1. tetragonal Au1 Fe2 Pd3(110) surface (P4/mmm, no. 123), 7.7 Å thick: r²SCAN surface energy 1.68 J m-2
2. orthorhombic Ge1 Ni2 Si1 Ta2(010) surface (Pmc2₁, no. 26), 14.1 Å thick: r²SCAN surface energy 2.56 J m-2